Simulation summary

a-In-Zn-O (cation ratio In:Zn = 1:2), In atom (bonded to 6 O; 3.50 Å from the defect) at an O vacancy holding two H (charge 0; as two H on metals; the missing O was bonded to 1 In and 3 Zn; nearest metals Zn at 1.8 Å, In at 1.8 Å, Zn at 2.2 Å, Zn at 2.7 Å and In at 3.2 Å) by HSE06 on r2SCAN geometries (remark: such values missed their lab check, which had only other elements; a learned potential made the glass; the sign means little, as η is near 1) -> quadrupole coupling C_Q of ¹¹⁵In -111 MHz